hydrolytic Si–N scission mediated by aqueous NH3 in a Si(NH2)2(OH)-N(SiH3)2 cluster representing silicon nitride, 3 further explicit waters, etchant at 1 mol/L, associative path | ωB97M-V/SMD//B3LYP-D4 (remark: this method missed its lab check; the change with temperature is unreliable; probably overstates the barrier, as another protonated group would leave first; ωB97M-V's Si-N barriers are far below those from measured etch rates) | free energy of activation ΔG_act (80 °C, max. rise from reactants or any prior minimum, even off-path) 88.6 kJ/mol | log10 of the pseudo-first-order Eyring rate constant per bond in s⁻¹ at 80 °C and 1 mol/L etchant -0.2
cluster-model (Si10, H-capped, (100)-like) edge SiF2-Si bond under oxidation by H2O2 with NH3 in aqueous solution, 3 further explicit waters, etchant at 1 mol/L, its parts already together, multistep oxidation | ωB97M-V/SMD//B3LYP-D4 (remark: this method missed its lab check; the change with temperature is unreliable) | overall free-energy barrier ΔG‡ (80 °C, largest climb from the reactants or any earlier minimum) 41.9 kJ/mol | base-10 logarithm of the per-bond Eyring rate in s⁻¹ at 80 °C and a pre-associated etchant concentration of 1 mol L⁻¹ 6.7
H3PO4-mediated Ti–O bond scission in the TiO2 model cluster Ti(OH)3-OTi(OH)3 in water, 2 further explicit waters, etchant at 1 mol/L, a path on which the metal first binds the new group | ωB97M-V/SMD//B3LYP-D4 (remark: this method missed its lab check; the change with temperature is unreliable; B3LYP-D4 and ωB97M-V disagree, so the saddle may be misplaced; the metal has fewer neighbors than in many solids, so may react far more easily than its film; the metal may hold too few waters; ωB97M-V's barriers on metals are below measured ones; forms with a further bridge, which can be much lower, were left out) | free energy of activation ΔG_act (80 °C, max. rise from reactants or any prior minimum, even off-path) 54.8 kJ/mol | log10 of the pseudo-first-order Eyring rate constant per bond in s⁻¹ at 80 °C and 1 mol/L etchant 4.8 | free energy of activation ΔG_act (160 °C, max. rise from reactants or any prior minimum, even off-path) 53.9 kJ/mol | log10 of the pseudo-first-order Eyring rate constant per bond in s⁻¹ at 160 °C and 1 mol/L etchant 6.5
HF/HCl attack on the Si–O bond of Si(NH2)2(OH)–OSiH3 (SiON cluster model) in water, 3 further explicit waters, etchant at 1 mol/L, its parts already together, associative path | ωB97M-V/SMD//B3LYP-D4 (remark: this method missed its lab check; the change with temperature is unreliable; probably overstates the barrier, as another protonated group would leave first; another path, with a much lower barrier, may be taken instead) | overall free-energy barrier ΔG‡ (80 °C, largest climb from the reactants or any earlier minimum) 29.6 kJ/mol | base-10 logarithm of the per-bond Eyring rate in s⁻¹ at 80 °C and a pre-associated etchant concentration of 1 mol L⁻¹ 8.5